one-shot HSE06 on r2SCAN+rVV10 orbitals and geometries gives an isolated slab with 6 metal-atom layers built from bulk ferroelectric Pca21 ZrO2 in the (010) orientation (polar axis c, with 2 NH3 taken up on each face per 27 Å² cell) (remark: not checked against measurements; the bare film is only metastable; sensitive to the arrangement of H) a shift in bulk-based ionization potential from the bare-slab value (averaged over both surfaces) of -3.11 eV.

r2SCAN+rVV10 predicts that an isolated slab with 4 metal-atom layers built from bulk ferroelectric Pca21 Hf0.5Zr0.5O2 in the (101) orientation (polar axis c, Hf and Zr in alternate planes, with 3 H2O taken up on each face and 1 × (H⁺ taken off on the positive face and H⁺ added on the negative face) per 37 Å² cell) (remark: not checked against measurements; the bare film is only metastable; sensitive to the arrangement of H) has a shift in bulk-based ionization potential from the bare-slab value (averaged over both surfaces) of -0.15 eV.